Simulation summary

We ran PBEsol on the (100) face of rutile (titanium dioxide) (thickness t = 9.2 Å) and found that its surface energy γ is 0.81 J/m². Experiment gives TiO2 (rutile, P42/mnm) a mean surface energy of 2.2 J/m² (anhydrous surface).
We ran LDA on the (001) surface of ReSTe (space group F-43m) (10.2 Å film) (remark: doubtful: it includes the strain energy of another functional's geometry) and found that its surface energy γ is 0.75 J/m².
We ran SevenNet-l3i5+D3(BJ) (machine-learned potential) on trigonal ordered Mg0.5Zn0.5O(11-20) surface (space group P3m1, #156) (thickness t = 8.2 Å) and found that its surface energy γ is 1.43 J/m².
When tetragonal SrSnP(100) surface (space group P4/nmm, #129) (thickness t = 8.6 Å) is calculated with SevenNet-l3i5 (machine-learned potential), the surface energy γ is 0.57 J/m².
When orthorhombic TiIrO4(100) surface (space group Cmmm, #65) (thickness t = 12.8 Å) is calculated with PBEsol, the surface energy γ is 1.43 J/m².
We ran LDA on rhombohedral Cu4Al(10-11) surface (space group R-3m, #166) (thickness t = 6.8 Å) (remark: doubtful: it includes the strain energy of another functional's geometry) and found that its surface energy γ is 1.56 J/m².
We ran r2SCAN on orthorhombic Pd2InSb(100) surface (space group Pmma, #51) (thickness t = 10.5 Å) (remark: doubtful: it includes the strain energy of another functional's geometry) and found that its surface energy γ is 0.61 J/m².
When FeB-type titanium monosilicide(010) surface (space group Pnma, #62) (thickness t = 7.2 Å) is calculated with PET-OMAD-S (machine-learned potential), the surface energy γ is 2.15 J/m².
When the (110) surface of delta-TiH2 (space group Fm-3m) (7.7 Å film) is calculated with r2SCAN (remark: doubtful: it includes the strain energy of another functional's geometry), the surface energy γ is 1.73 J/m².
We ran PBEsol on the (001) surface of Nb5Te4 (space group I4/m) (7.3 Å film) and found that its surface energy γ is 1.25 J/m².
When the (0001) surface of Li3Ga2 (space group R-3m) (13.8 Å film) is calculated with r2SCAN, the surface energy γ is 2.03 J/m².
When tetragonal Si2CGe(100) surface (space group P-4m2, #115) (thickness t = 5.2 Å) is calculated with r2SCAN (remark: doubtful: it includes the strain energy of another functional's geometry), the surface energy γ is 1.31 J/m².
When orthorhombic BaScO2I(100) surface (space group Cmcm, #63) (thickness t = 12.1 Å) is calculated with revPBE (remark: doubtful: it includes the strain energy of another functional's geometry), the surface energy γ is 0.90 J/m².
We ran LDA (VWN) on rock-salt tin telluride(001) surface (space group Fm-3m, #225) (thickness t = 18.9 Å) (remark: doubtful: it includes the strain energy of another functional's geometry) and found that its surface energy γ is 0.29 J/m².
We ran r2SCAN on rhombohedral ordered PbS0.6Se0.4(11-20) surface (space group R-3m, #166) (thickness t = 4.2 Å) and found that its surface energy γ is 0.22 J/m².
We ran PET-OMat-S (machine-learned potential) on hexagonal RuNiAl6(11-20) surface (space group P-6m2, #187) (thickness t = 8.4 Å) and found that its surface energy γ is 1.22 J/m².